crystal & space group & method & ΔE$_{f}$ [eV/atom] \\
\hline
RbRhF6 & R-3m & SCAN+rVV10 & -2.11 \\